Relaxed structures from a DFT study of a Si vacancy near the interface of Si2N2O on Si(001)

They can include metastable forms and reference structures, such as a clean host or a free molecule. Learned potentials proposed many of the starting structures, and made any amorphous part.

A periodic cell (H8N50O25Si160, charge -2), relaxed in r2SCAN:
243
Lattice="11.5491 0 0 0 11.5491 0 -0.0578 0.2343 28.0609" pbc="T T T"
N 11.339 0.23 0.144
O 7.306 7.452 0.089
N 3.5 3.368 0.33
Si 6.521 11.502 0.646
Si 9.496 3.903 0.714
Si 5.831 7.671 0.813
Si 1.392 0.365 0.878
Si 5.097 3.72 0.92
Si 1.398 7.815 0.865
Si 9.71 0.111 0.977
Si 10.5 7.822 0.991
Si 2.076 4.052 1.125
Si 1.922 9.844 2.045
Si 5.816 1.833 2.107
Si 9.64 5.881 2.079
Si 5.962 9.669 2.089
Si 5.567 5.75 2.169
Si 9.545 2.072 2.261
Si 1.947 6.019 2.345
Si 9.779 9.694 2.259
Si 1.687 2.118 2.411
Si 7.65 5.853 3.442
Si 3.921 9.793 3.408
Si 3.823 1.952 3.508
Si 7.639 2.015 3.6
Si 11.503 5.812 3.602
Si 7.798 9.649 3.573
Si 0.117 9.783 3.632
Si 3.839 5.958 3.71
Si 11.385 2.075 3.759
Si 3.868 0.089 4.926
Si 7.728 0.067 4.939
Si 3.87 3.913 4.913
Si 7.699 3.971 4.914
Si 7.717 7.738 4.933
Si 0.026 7.799 4.943
Si 0.001 0.112 5.043
Si 3.908 7.924 4.952
Si 11.514 3.986 5.072
Si 1.965 0.114 6.341
Si 5.803 0.116 6.314
Si 1.963 3.93 6.318
Si 5.793 3.967 6.306
Si 1.967 7.822 6.315
Si 5.821 7.84 6.35
Si 9.646 7.788 6.331
Si 9.617 0.089 6.375
Si 9.579 3.981 6.374
Si 1.969 2.038 7.717
Si 9.635 2.04 7.725
Si 5.829 2.055 7.711
Si 1.996 5.864 7.667
Si 5.816 5.874 7.7
Si 9.647 5.886 7.746
Si 1.955 9.74 7.706
Si 9.635 9.715 7.731
Si 5.828 9.776 7.718
Si 0.033 2.046 9.081
Si 3.889 2.067 9.084
Si 7.75 2.06 9.138
Si 0.076 5.847 9.054
Si 3.896 5.86 9.066
Si 7.73 5.875 9.124
Si 0.043 9.732 9.081
Si 3.893 9.768 9.074
Si 7.731 9.771 9.124
Si 0.049 0.128 10.448
Si 0.085 7.773 10.399
Si 3.907 7.804 10.377
Si 7.714 7.823 10.448
Si 7.773 0.147 10.529
Si 3.878 0.161 10.462
Si 0.082 3.952 10.494
Si 3.895 3.969 10.504
Si 7.822 3.965 10.569
Si 9.691 7.773 11.714
Si 1.952 0.187 11.849
Si 5.797 0.153 11.838
Si 2.026 7.832 11.757
Si 5.774 7.79 11.799
Si 9.739 0.132 11.894
Si 5.84 3.927 11.861
Si 1.971 3.996 11.927
Si 9.799 3.984 11.99
Si 5.678 9.741 13.114
Si 9.708 9.652 13.102
Si 1.87 9.755 13.102
Si 5.858 5.859 13.184
Si 1.998 5.997 13.239
Si 5.876 2.034 13.304
Si 2.026 2.067 13.336
Si 9.845 6.025 13.274
Si 9.898 1.995 13.376
Si 7.691 9.517 14.26
Si 7.813 5.808 14.493
Si 0.019 9.245 14.498
Si 3.73 9.79 14.506
Si 7.89 1.922 14.595
Si 3.957 5.859 14.569
Si 3.953 2.022 14.743
Si 0.27 6.686 14.751
Si 0.268 2.193 14.938
Si 7.868 11.334 15.642
Si 0.068 4.441 15.736
Si 7.636 7.731 15.798
Si 3.726 7.845 15.794
Si 7.9 3.902 15.909
Si 3.849 4.012 16.112
Si 4.015 11.572 16.106
Si 0.061 10.162 16.726
Si 1.599 7.541 16.854
Si 9.61 8.364 16.902
Si 6.035 10.622 16.894
Si 5.652 8.135 17.063
Si 1.213 0.689 17.24
Si 5.948 3.632 17.191
Si 9.823 4.442 17.263
Si 1.766 4.6 17.314
Si 9.446 10.941 17.34
N 2.939 0.252 17.498
N 1.137 9.045 17.716
N 1.627 6.206 18.004
O 9.367 0.922 18.063
N 6.126 2.113 18.196
N 8.914 9.513 18.212
H 10.12 3.38 18.261
Si 9.761 6.594 18.36
O 5.314 7.205 18.423
O 1.391 3.647 18.583
N 6.296 4.618 18.637
Si 6.211 0.418 18.702
N 8.229 7.025 19.068
Si 3.349 0.256 19.211
Si 1.389 2.209 19.334
Si 5.463 5.903 19.392
Si 1.408 9.376 19.412
Si 8.838 1.408 19.505
Si 6.57 3.166 19.485
Si 8.195 8.696 19.533
Si 1.066 6.531 19.62
N 10.964 6.989 19.617
N 4.881 11.186 19.578
N 3.098 1.927 19.693
N 7.504 0.409 19.891
N 4.034 5.06 19.891
H 7.977 6.446 19.862
N 8.164 2.95 20.003
O 6.743 9.279 19.99
O 11.475 9.621 20.063
N 2.282 10.734 20.132
N 2.05 7.93 20.173
Si 3.919 3.263 20.44
O 10.056 1.147 20.537
O 5.498 2.918 20.703
Si 10.747 8.31 20.709
Si 5.465 9.992 20.726
N 1.292 5.354 20.796
O 6.174 6.417 20.83
N 0.644 2.548 20.945
N 9.123 8.618 21.008
Si 2.98 5.4 21.175
N 4.657 8.578 21.395
Si 7.471 0.259 21.596
Si 2.995 8.106 21.645
Si 10.74 2.09 21.661
Si 8.307 3.199 21.713
Si 1.256 3.926 21.743
N 2.972 3.775 21.75
O 9.897 3.492 21.893
Si 2.297 10.841 21.885
N 6.007 11.068 21.99
H 7.465 4.314 22.135
Si 5.833 7.431 22.077
O 11.474 8.104 22.15
N 3.046 6.567 22.422
N 8.694 10.907 22.351
O 3.564 11.69 22.378
N 7.967 1.694 22.521
Si 8.614 9.221 22.509
O 1.032 11.524 22.605
N 2.422 9.325 22.688
N 7.078 8.444 22.78
Si 5.006 0.297 23.099
N 10.693 1.396 23.262
N 5.104 1.998 23.311
H 6.001 2.46 23.28
Si 9.088 0.657 23.422
N 0.772 4.255 23.436
N 5.338 6.363 23.449
H 6.642 8.834 23.616
Si 11.062 8.036 23.706
Si 0.793 1.031 23.826
N 2.188 2.067 23.94
Si 3.729 5.963 23.928
O 7.917 6.013 23.854
N 10.494 6.471 23.946
N 9.695 9.073 23.93
Si 3.86 2.6 24.25
N 3.453 4.294 24.345
Si 11.3 5.097 24.447
Si 2.171 9.376 24.384
Si 1.868 3.624 24.609
Si 6.487 5.944 24.588
N 0.902 8.214 24.723
H 1.805 10.719 24.725
N 5.218 11.367 24.733
Si 9.174 5.903 24.822
N 8.476 11.512 24.922
N 9.862 4.326 25.029
H 5.047 10.421 25.048
O 6.514 4.448 25.22
Si 9.184 9.99 25.291
O 0.56 0.637 25.4
N 3.179 6.741 25.381
O 3.454 9.254 25.47
Si 1.492 7.021 25.835
O 6.401 7.09 25.754
N 4.129 2.119 25.94
N 0.603 5.6 25.909
Si 5.383 0.968 26.005
N 6.851 1.929 26.102
O 8.058 9.158 26.131
O 8.872 6.641 26.243
N 9.789 1.701 26.3
N 1.619 3.277 26.298
O 10.398 10.456 26.284
Si 8.243 0.956 26.361
Si 9.759 3.394 26.445
Si 10.98 0.443 26.515
Si 3.543 7.994 26.527
Si 6.864 3.595 26.582
Si 7.662 7.67 26.595
Si 2.94 2.477 27.112
Si 0.78 4.448 27.242
N 1.99 7.783 27.317
N 8.363 3.835 27.361
O 5.455 11.646 27.4
O 5.797 4.225 27.583
O 4.7 8.136 27.63
H 10.007 8.185 27.647
N 10.788 3.949 27.693
O 2.404 1.056 27.762
N 8.135 0.296 28.007

A periodic cell (H8N50O25Si160, charge -3, net moment 1 μB), relaxed in r2SCAN:
243
Lattice="11.5491 0 0 0 11.5491 0 -0.0578 0.2343 28.0609" pbc="T T T"
O 7.359 7.476 0.096
N 11.321 0.241 0.167
N 3.494 3.323 0.34
Si 9.489 3.928 0.727
Si 6.548 11.491 0.69
Si 1.375 0.329 0.897
Si 5.088 3.687 0.933
Si 5.899 7.623 0.88
Si 1.354 7.759 0.918
Si 9.695 0.105 0.989
Si 10.479 7.805 1.006
Si 2.079 4.021 1.138
Si 1.89 9.806 2.036
Si 5.809 1.804 2.105
Si 9.625 5.871 2.089
Si 5.955 9.646 2.092
Si 9.527 2.074 2.239
Si 5.594 5.697 2.188
Si 9.748 9.68 2.251
Si 1.669 2.086 2.404
Si 1.919 5.976 2.371
Si 7.641 5.816 3.447
Si 3.895 9.757 3.365
Si 3.801 1.925 3.476
Si 7.626 1.994 3.576
Si 11.472 5.784 3.607
Si 7.779 9.628 3.564
Si 0.086 9.748 3.618
Si 11.357 2.039 3.73
Si 3.83 5.928 3.694
Si 3.82 0.049 4.876
Si 7.692 0.041 4.904
Si 3.823 3.872 4.872
Si 7.663 3.932 4.896
Si 7.675 7.715 4.913
Si 11.528 7.771 4.931
Si 3.864 7.906 4.914
Si 11.505 0.08 5.013
Si 11.468 3.941 5.046
Si 5.749 0.076 6.246
Si 1.92 0.077 6.295
Si 9.568 0.052 6.333
Si 1.918 3.891 6.275
Si 5.733 3.913 6.251
Si 9.532 3.929 6.338
Si 1.924 7.794 6.275
Si 5.765 7.822 6.298
Si 9.593 7.761 6.301
Si 5.745 1.992 7.641
Si 1.93 5.83 7.601
Si 5.729 5.839 7.588
Si 1.909 1.994 7.663
Si 9.569 1.991 7.677
Si 9.574 5.843 7.675
Si 1.894 9.709 7.657
Si 9.565 9.685 7.684
Si 5.752 9.753 7.658
Si 3.821 2.003 9.031
Si 7.654 1.994 9.047
Si 11.517 1.993 9.011
Si -0.002 5.803 8.965
Si 3.837 5.815 8.974
Si 7.619 5.822 8.988
Si 3.826 9.744 9.021
Si 11.52 9.697 9.02
Si 7.645 9.747 9.054
Si -0.01 7.721 10.305
Si 3.85 7.758 10.273
Si 7.593 7.758 10.295
Si 3.781 0.11 10.444
Si 11.517 0.086 10.39
Si -0.013 3.908 10.388
Si 3.825 3.924 10.397
Si 7.659 3.92 10.409
Si 7.679 0.111 10.472
Si 9.544 7.709 11.549
Si 1.957 7.749 11.611
Si 5.708 7.733 11.695
Si 1.834 0.133 11.832
Si 5.715 0.13 11.799
Si 9.65 0.099 11.817
Si 1.905 3.903 11.775
Si 5.733 3.889 11.79
Si 9.609 3.897 11.758
Si 9.613 9.559 12.941
Si 1.918 5.89 13.047
Si 9.599 5.891 13.022
Si 1.814 9.625 12.999
Si 5.671 9.672 13.004
Si 5.746 5.829 13.111
Si 9.74 2.036 13.221
Si 5.729 2.021 13.271
Si 1.829 2.067 13.27
Si 7.654 9.528 14.213
Si -0.024 6.441 14.276
Si 11.47 8.968 14.265
Si 3.726 9.676 14.334
Si 7.694 5.811 14.447
Si 7.772 1.944 14.518
Si 3.828 5.821 14.483
Si 3.761 2.006 14.683
Si 0.004 2.242 14.783
Si 7.72 11.368 15.595
Si 0.014 4.519 15.704
Si 3.697 7.799 15.728
Si 7.628 7.754 15.761
Si 7.836 3.916 15.873
Si 3.754 11.456 15.877
Si 3.786 4.024 16.07
Si 11.387 9.835 16.407
Si 5.839 10.701 16.836
Si 5.619 8.166 17.021
Si 9.595 8.357 16.956
Si 1.755 8.007 17.115
Si 5.898 3.685 17.187
Si 9.777 4.512 17.235
Si 9.415 11.016 17.198
Si 1.759 4.728 17.291
Si 1.827 10.986 17.285
O 9.367 0.958 17.987
N 1.668 6.364 18.046
H 10.163 3.397 18.135
N 2.268 9.448 18.136
N 6.091 2.19 18.224
N 8.903 9.588 18.15
O 1.448 3.529 18.422
Si 9.799 6.63 18.437
O 5.327 7.276 18.426
N 1.893 0.646 18.593
N 6.3 4.691 18.616
Si 6.145 0.483 18.684
N 8.271 7.112 19.119
Si 1.705 2.221 19.339
Si 8.866 1.427 19.439
Si 5.511 5.989 19.41
Si 6.644 3.249 19.465
Si 8.233 8.805 19.521
N 4.846 11.237 19.605
Si 3.292 0.358 19.684
Si 1.115 6.572 19.694
N 11.018 7.047 19.682
Si 1.749 9.449 19.742
N 7.494 0.468 19.846
N 3.353 2.08 19.901
N 8.252 2.997 19.919
H 7.995 6.568 19.929
N 4.116 5.153 20.004
O 6.766 9.345 20.022
O 0.134 9.639 19.979
N 2.106 7.897 20.424
O 10.111 1.156 20.451
Si 4.115 3.421 20.622
Si 10.852 8.428 20.71
N 2.546 10.666 20.671
O 5.705 3.099 20.809
N 1.349 5.31 20.781
O 6.256 6.492 20.836
Si 5.463 10.027 20.759
N 0.805 2.493 20.903
N 9.226 8.787 20.962
Si 3.003 5.477 21.25
N 4.702 8.603 21.485
Si 7.482 0.339 21.56
Si 10.847 2.075 21.564
Si 8.431 3.261 21.628
O 10.038 3.501 21.762
Si 1.352 3.892 21.76
N 3.07 3.868 21.867
Si 3.062 8.117 21.868
N 6.008 11.156 21.987
H 7.686 4.439 22.058
Si 5.902 7.467 22.109
O -0.023 8.262 22.196
Si 2.43 10.788 22.333
N 8.692 10.984 22.337
N 8.027 1.78 22.461
Si 8.677 9.299 22.488
N 3.04 6.561 22.555
N 7.168 8.471 22.776
O 1.066 11.417 22.878
O 3.607 11.716 22.852
N 2.58 9.261 23.036
Si 5.153 0.329 23.245
N 10.743 1.437 23.197
Si 9.123 0.732 23.387
N 5.17 2.041 23.396
H 6.033 2.565 23.382
N 0.804 4.258 23.418
N 5.38 6.387 23.471
Si 11.097 8.097 23.747
H 6.808 8.771 23.682
Si 0.793 1.102 23.888
O 7.948 6.05 23.855
N 10.538 6.512 23.918
N 9.725 9.138 23.929
N 2.184 2.134 23.956
Si 3.779 5.966 24.008
Si 3.86 2.601 24.298
Si 11.32 5.108 24.399
N 3.49 4.31 24.454
Si 6.53 5.975 24.608
Si 1.877 3.687 24.669
Si 2.18 9.372 24.685
Si 9.216 5.957 24.808
N 5.461 11.358 24.836
N 0.865 8.223 24.871
N 8.525 11.593 24.899
N 9.875 4.368 25.005
H 1.755 10.702 25.005
H 5.263 10.412 25.138
O 6.538 4.481 25.233
Si 9.199 10.059 25.282
N 3.214 6.791 25.419
O 0.546 0.737 25.451
N 0.685 5.523 25.85
O 6.448 7.128 25.764
O 3.445 9.306 25.776
Si 1.513 6.982 25.879
N 4.111 2.056 25.963
Si 5.42 0.979 26.084
N 6.857 1.971 26.149
O 8.069 9.215 26.114
O 8.929 6.713 26.22
N 9.785 1.764 26.326
N 1.617 3.231 26.333
O 10.406 10.51 26.285
Si 8.253 0.999 26.367
Si 9.754 3.459 26.442
Si 10.966 0.5 26.549
Si 6.868 3.636 26.607
Si 7.708 7.722 26.603
Si 3.548 7.94 26.67
Si 2.928 2.422 27.14
Si 0.796 4.421 27.257
N 8.364 3.913 27.356
N 1.987 7.657 27.402
O 5.447 11.67 27.474
O 5.766 4.232 27.584
N 10.778 4.012 27.688
O 4.724 8.007 27.737
H 10.011 8.187 27.656
O 2.392 1.001 27.778
N 8.143 0.293 27.992

A periodic cell (H8N50O25Si160, charge -3, net moment 1 μB), relaxed in r2SCAN:
243
Lattice="11.5491 0 0 0 11.5491 0 -0.0578 0.2343 28.0609" pbc="T T T"
O 7.334 7.467 0.106
N 11.333 0.229 0.155
N 3.5 3.348 0.332
Si 9.496 3.905 0.731
Si 6.53 11.492 0.663
Si 5.86 7.657 0.845
Si 1.386 0.351 0.888
Si 5.097 3.703 0.924
Si 1.395 7.801 0.88
Si 9.707 0.102 0.991
Si 10.508 7.81 0.992
Si 2.086 4.037 1.139
Si 1.912 9.828 2.044
Si 5.815 1.815 2.101
Si 9.649 5.873 2.077
Si 5.959 9.659 2.095
Si 5.587 5.725 2.17
Si 9.544 2.066 2.262
Si 1.942 6.008 2.349
Si 9.771 9.676 2.256
Si 1.686 2.102 2.413
Si 7.656 5.834 3.43
Si 3.912 9.764 3.39
Si 3.82 1.932 3.495
Si 7.633 1.994 3.591
Si 11.499 5.799 3.6
Si 7.795 9.626 3.568
Si 0.108 9.755 3.629
Si 3.841 5.939 3.695
Si 11.381 2.049 3.754
Si 3.854 0.054 4.901
Si 3.855 3.893 4.89
Si 7.69 3.954 4.898
Si 7.706 7.712 4.929
Si 0.015 7.774 4.95
Si 3.9 7.902 4.941
Si 7.717 11.588 4.922
Si -0.01 0.084 5.033
Si 11.505 3.965 5.061
Si 1.957 0.077 6.322
Si 5.783 0.068 6.28
Si 1.956 3.909 6.302
Si 5.772 3.949 6.274
Si 1.961 7.792 6.307
Si 5.803 7.806 6.336
Si 9.629 7.761 6.327
Si 9.602 0.053 6.354
Si 9.564 3.953 6.356
Si 5.797 2.016 7.635
Si 1.959 2.004 7.68
Si 9.617 2.004 7.688
Si 1.983 5.835 7.658
Si 5.784 5.844 7.68
Si 9.62 5.853 7.731
Si 1.943 9.707 7.69
Si 5.799 9.733 7.696
Si 9.612 9.686 7.714
Si 0.02 1.999 9.028
Si 3.889 2.029 9.03
Si 7.695 2.002 9.049
Si 0.052 5.806 9.029
Si 3.875 5.832 9.072
Si 7.691 5.835 9.096
Si 0.022 9.7 9.056
Si 3.874 9.726 9.065
Si 7.698 9.731 9.096
Si 0.037 0.1 10.413
Si 3.883 0.137 10.418
Si 0.053 3.891 10.442
Si 0.052 7.732 10.366
Si 3.868 7.778 10.4
Si 7.668 7.786 10.424
Si 7.72 0.123 10.468
Si 3.879 3.902 10.468
Si 7.743 3.877 10.474
Si 9.653 7.728 11.669
Si 5.779 0.13 11.828
Si 1.968 0.16 11.785
Si 9.701 3.818 11.847
Si 5.81 3.87 11.842
Si 1.957 7.799 11.761
Si 5.747 7.781 11.813
Si 9.681 11.635 11.795
Si 1.952 3.894 11.865
Si 9.745 9.631 13.007
Si 9.619 5.831 13.052
Si 1.948 5.882 13.141
Si 5.685 9.742 13.146
Si 1.855 9.769 13.062
Si 5.788 5.815 13.15
Si 9.862 1.905 13.33
Si 1.99 1.996 13.328
Si 5.838 1.994 13.321
Si 7.755 9.558 14.234
Si 11.501 6.045 14.394
Si -0.001 10.123 14.441
Si 3.886 5.812 14.529
Si 7.734 5.778 14.482
Si 3.699 9.779 14.507
Si 7.879 1.897 14.585
Si 3.895 1.993 14.763
Si 0.225 1.921 14.942
Si -0.005 8.102 15.585
Si 3.756 7.798 15.747
Si 7.952 11.337 15.679
Si 0.041 4.198 15.808
Si 7.645 7.752 15.75
Si 7.88 3.883 15.907
Si 3.816 4.009 16.108
Si 3.846 11.557 16.153
Si 9.616 8.23 16.909
Si 6.005 10.669 16.869
Si 5.667 8.155 17.04
Si 1.787 7.811 17.053
Si 5.926 3.648 17.183
Si 9.784 4.415 17.311
Si 1.763 4.662 17.33
Si 0.904 0.637 17.396
Si 9.732 11.097 17.357
N 2.709 0.287 17.524
N 1.749 9.217 17.922
N 1.647 6.272 18.004
O 9.32 1.022 18.071
N 9.163 9.568 18.12
N 6.115 2.144 18.199
H 10.064 3.353 18.308
Si 9.778 6.57 18.442
O 5.338 7.238 18.414
O 1.384 3.688 18.592
N 6.28 4.647 18.62
Si 6.204 0.45 18.692
N 8.255 7.123 19.074
Si 3.295 0.278 19.235
Si 1.361 2.252 19.361
Si 5.455 5.933 19.385
Si 8.817 1.478 19.528
Si 6.551 3.204 19.486
Si 8.305 8.809 19.486
Si 1.571 9.41 19.522
N 4.864 11.215 19.545
Si 1.111 6.571 19.646
N 10.998 7.014 19.65
N 3.085 1.965 19.692
N 7.497 0.458 19.893
N 4.036 5.097 19.907
H 7.894 6.617 19.875
O 6.817 9.363 19.927
N 8.139 3.009 20.029
O 0.033 9.637 20.075
N 2.075 7.914 20.323
N 2.347 10.784 20.28
Si 3.908 3.291 20.448
O 10.043 1.209 20.547
O 5.487 2.948 20.704
Si 10.826 8.362 20.719
Si 5.49 10.012 20.687
N 1.309 5.374 20.817
O 6.202 6.426 20.817
N 0.643 2.589 20.982
N 9.201 8.729 20.971
Si 2.992 5.437 21.205
N 4.707 8.588 21.387
Si 7.468 0.293 21.599
Si 10.731 2.142 21.682
Si 8.285 3.24 21.741
Si 3.045 8.118 21.727
N 2.989 3.803 21.774
Si 1.274 3.959 21.771
O 9.877 3.536 21.916
Si 2.346 10.872 21.994
N 6.003 11.09 21.969
Si 5.875 7.442 22.071
H 7.438 4.344 22.179
O 11.499 8.141 22.184
N 8.691 10.947 22.358
O 3.574 0.211 22.501
N 7.962 1.724 22.534
N 3.081 6.571 22.479
Si 8.66 9.261 22.489
N 7.138 8.45 22.746
O 1.041 11.501 22.696
N 2.515 9.349 22.782
Si 5.053 0.315 23.129
N 10.694 1.43 23.272
N 5.14 2.019 23.343
Si 9.088 0.688 23.433
H 6.037 2.482 23.389
N 0.794 4.29 23.458
N 5.38 6.381 23.458
H 6.72 8.816 23.603
Si 11.091 8.068 23.736
Si 0.79 1.064 23.853
O 7.95 6.039 23.869
N 9.72 9.109 23.927
N 2.186 2.097 23.95
Si 3.772 5.966 23.962
N 10.522 6.503 23.978
Si 3.865 2.599 24.263
N 3.482 4.299 24.377
Si 11.323 5.123 24.472
Si 2.209 9.399 24.464
Si 1.885 3.651 24.633
Si 6.521 5.958 24.601
N 5.296 11.365 24.749
Si 9.201 5.926 24.843
N 0.927 8.234 24.765
H 1.828 10.733 24.821
N 8.485 11.534 24.928
N 9.883 4.348 25.041
H 5.142 10.414 25.055
O 6.541 4.459 25.224
Si 9.192 10.012 25.291
O 0.559 0.668 25.421
N 3.213 6.752 25.405
O 3.49 9.27 25.544
O 6.425 7.097 25.771
N 4.122 2.093 25.947
N 0.632 5.607 25.931
Si 1.522 7.026 25.858
Si 5.397 0.966 26.024
N 6.854 1.941 26.117
O 8.069 9.169 26.125
N 9.79 1.718 26.31
N 1.622 3.278 26.311
O 8.893 6.657 26.264
O 10.405 10.472 26.285
Si 8.247 0.969 26.374
Si 10.978 0.46 26.531
Si 9.765 3.412 26.456
Si 6.873 3.605 26.593
Si 7.683 7.685 26.613
Si 3.571 7.989 26.569
Si 2.936 2.46 27.12
Si 0.79 4.446 27.264
N 2.015 7.771 27.344
N 8.368 3.852 27.365
O 5.463 11.642 27.414
O 5.785 4.221 27.577
H 10.017 8.19 27.649
N 10.791 3.959 27.704
O 4.73 8.111 27.663
O 2.392 1.04 27.763
N 8.14 0.292 28.008

A periodic cell (H8N50O25Si160, charge -2), relaxed in r2SCAN:
243
Lattice="11.5491 0 0 0 11.5491 0 -0.0578 0.2343 28.0609" pbc="T T T"
N 11.335 0.234 0.142
O 7.309 7.469 0.088
N 3.497 3.361 0.338
Si 6.519 11.499 0.641
Si 9.499 3.9 0.72
Si 5.835 7.665 0.819
Si 1.39 0.36 0.87
Si 5.095 3.711 0.925
Si 1.395 7.801 0.874
Si 9.707 0.098 0.971
Si 10.498 7.796 0.99
Si 2.072 4.039 1.133
Si 1.914 9.827 2.039
Si 5.811 1.815 2.105
Si 9.638 5.859 2.094
Si 5.958 9.657 2.087
Si 5.568 5.733 2.174
Si 9.773 9.67 2.245
Si 9.54 2.052 2.258
Si 1.684 2.096 2.412
Si 1.945 6 2.356
Si 3.911 9.751 3.4
Si 3.818 1.909 3.506
Si 7.644 5.808 3.457
Si 7.635 1.973 3.597
Si 11.5 5.771 3.612
Si 7.796 9.606 3.564
Si 0.108 9.744 3.623
Si 3.837 5.916 3.717
Si 11.379 2.034 3.757
Si 3.862 3.862 4.914
Si 7.685 3.915 4.924
Si 7.706 7.697 4.934
Si 0.016 7.76 4.942
Si 3.851 11.583 4.913
Si 7.721 11.564 4.926
Si 11.537 0.065 5.035
Si 3.899 7.883 4.953
Si 11.505 3.936 5.077
Si 1.955 3.863 6.323
Si 5.776 3.888 6.317
Si 9.635 7.735 6.33
Si 1.956 7.767 6.315
Si 1.95 11.595 6.331
Si 5.788 11.584 6.287
Si 9.568 3.914 6.38
Si 5.809 7.785 6.353
Si 9.605 11.574 6.365
Si 5.8 1.941 7.699
Si 1.954 1.955 7.713
Si 9.619 1.961 7.725
Si 1.986 5.801 7.662
Si 5.799 5.807 7.691
Si 9.63 5.825 7.739
Si 1.936 9.679 7.708
Si 5.809 9.718 7.725
Si 9.621 9.658 7.733
Si 0.06 5.771 9.042
Si 0.02 1.933 9.078
Si 3.866 1.937 9.087
Si 7.717 1.931 9.114
Si 3.885 5.787 9.061
Si 7.712 5.807 9.113
Si 0.024 9.658 9.087
Si 3.871 9.698 9.081
Si 7.715 9.711 9.126
Si 0.063 7.691 10.393
Si 3.882 7.733 10.374
Si 7.688 7.763 10.436
Si 0.066 3.849 10.451
Si 7.758 3.842 10.488
Si 3.895 3.858 10.452
Si 0.034 11.577 10.487
Si 3.824 11.599 10.525
Si 7.787 11.604 10.574
Si 9.66 7.702 11.7
Si 1.985 3.842 11.849
Si 5.814 3.864 11.839
Si 2 7.752 11.752
Si 5.75 7.754 11.792
Si 5.786 11.643 11.846
Si 9.72 3.765 11.862
Si 1.886 11.536 11.962
Si 9.764 11.491 11.981
Si 9.621 5.782 13.037
Si 1.961 5.836 13.106
Si 5.679 9.7 13.13
Si 5.772 5.812 13.156
Si 2.027 1.97 13.332
Si 5.872 1.989 13.3
Si 9.832 9.45 13.255
Si 1.758 9.532 13.278
Si 9.899 1.877 13.391
Si 7.716 9.474 14.226
Si 11.515 6.271 14.286
Si 7.731 5.749 14.461
Si 3.864 5.858 14.544
Si 3.731 9.78 14.503
Si 7.886 1.874 14.598
Si 3.95 2.019 14.74
Si 0.304 2.21 14.956
Si 0.027 8.695 15.053
Si 7.907 11.287 15.634
Si 0.045 4.45 15.752
Si 7.633 7.696 15.759
Si 3.743 7.858 15.801
Si 7.881 3.871 15.898
Si 3.83 4.045 16.1
Si 4.009 11.587 16.11
Si 9.628 8.295 16.825
Si 0.221 10.425 16.803
Si 1.611 7.899 16.87
Si 6.05 10.635 16.884
Si 5.681 8.144 17.045
Si 5.933 3.658 17.186
Si 1.234 0.89 17.257
Si 9.797 4.455 17.268
Si 1.771 4.779 17.275
Si 9.51 10.958 17.348
N 2.951 0.375 17.506
N 1.566 6.412 17.909
N 1.21 9.307 17.851
O 9.354 0.944 18.051
N 6.117 2.146 18.198
H 10.146 3.361 18.215
N 8.978 9.493 18.156
Si 9.793 6.615 18.369
O 5.352 7.257 18.43
O 1.424 3.834 18.568
N 6.297 4.654 18.621
Si 6.226 0.452 18.689
N 8.254 7.052 19.059
Si 3.361 0.36 19.225
Si 1.421 2.381 19.301
Si 5.494 5.955 19.389
Si 8.849 1.451 19.494
Si 6.573 3.206 19.477
Si 8.221 8.727 19.506
Si 1.423 9.528 19.523
Si 1.089 6.66 19.584
N 10.981 7.088 19.607
N 4.886 11.246 19.571
N 3.114 2.044 19.679
N 7.519 0.45 19.883
N 4.054 5.143 19.888
H 8.007 6.482 19.86
N 8.17 2.993 19.988
O 6.769 9.335 19.956
N 2.069 8.037 20.198
O 11.488 9.723 20.176
N 2.303 10.872 20.198
Si 3.936 3.36 20.446
O 10.079 1.215 20.519
O 5.51 2.993 20.709
Si 10.757 8.374 20.729
Si 5.488 10.04 20.708
N 1.315 5.464 20.759
O 6.208 6.466 20.828
N 0.647 2.665 20.91
N 9.126 8.666 20.997
Si 2.993 5.496 21.165
N 4.681 8.63 21.391
Si 7.488 0.307 21.587
Si 10.757 2.169 21.641
Si 8.31 3.248 21.699
N 2.974 3.872 21.745
Si 1.259 4.037 21.721
Si 3.016 8.183 21.666
O 9.896 3.559 21.88
Si 2.329 10.931 21.937
N 6.022 11.117 21.979
H 7.461 4.359 22.118
Si 5.853 7.478 22.074
O 11.481 8.116 22.163
N 8.715 10.957 22.341
O 3.588 0.234 22.425
N 3.057 6.64 22.43
N 7.98 1.742 22.51
Si 8.624 9.271 22.5
O 1.044 11.58 22.645
N 2.456 9.401 22.719
N 7.093 8.493 22.779
Si 5.047 0.353 23.107
N 10.704 1.472 23.247
N 5.133 2.055 23.329
H 6.026 2.527 23.326
Si 9.106 0.71 23.411
N 0.786 4.333 23.424
N 5.351 6.404 23.442
H 6.654 8.887 23.61
Si 11.067 8.07 23.716
Si 0.793 1.107 23.834
N 2.192 2.133 23.932
Si 3.742 6.013 23.925
O 7.921 6.042 23.85
N 9.704 9.116 23.92
N 10.492 6.512 23.967
Si 3.868 2.644 24.253
N 3.472 4.343 24.347
Si 2.174 9.423 24.413
Si 11.302 5.138 24.454
Si 1.881 3.69 24.601
Si 6.492 5.98 24.588
N 0.91 8.246 24.73
N 5.256 11.399 24.732
Si 9.172 5.929 24.826
H 1.78 10.752 24.774
N 8.489 11.551 24.91
N 9.867 4.354 25.029
H 5.083 10.45 25.035
O 6.52 4.486 25.23
Si 9.191 10.026 25.281
O 0.558 0.702 25.403
N 3.187 6.781 25.379
O 3.455 9.297 25.502
O 6.403 7.132 25.747
Si 1.499 7.048 25.836
N 4.127 2.139 25.937
N 0.611 5.627 25.915
Si 5.388 0.995 26.008
N 6.853 1.957 26.108
O 8.073 9.188 26.13
O 8.863 6.66 26.248
N 9.787 1.729 26.308
N 1.629 3.314 26.29
O 10.411 10.486 26.268
Si 8.244 0.98 26.359
Si 9.76 3.422 26.445
Si 10.981 0.474 26.514
Si 3.545 8.021 26.539
Si 6.868 3.622 26.587
Si 7.665 7.702 26.595
Si 2.933 2.488 27.106
Si 0.785 4.468 27.246
N 1.992 7.793 27.326
N 8.365 3.86 27.364
O 5.45 11.662 27.396
O 5.791 4.231 27.588
O 4.702 8.136 27.642
H 10.018 8.152 27.642
O 2.389 1.065 27.746
N 10.791 3.967 27.694
N 8.132 0.298 27.997
